{"compound": "Si: silicon with 1 Na added and 3 Si removed, in charge state −1, structure 921bc1", "method": "r²SCAN", "energy change from the start [eV]": -2.74}
{"compound": "HfO2: monoclinic HfO2 with 1 C and 2 N added, and 2 O removed, structure 68aab3", "method": "PBEsol", "energy change from the start [eV]": -0.27}